Calculated properties

With HSE06, we obtain for Mg2Hg2ZnS5 (space group R3m) a computed direct band gap of 1.513 eV.
With r²SCAN, we obtain for YbLaH2O4 (space group Pm) (biaxial ε_∥ = -0.8%, (100) plane) (remark: 4f levels left out) a computed direct band gap of 4.471 eV.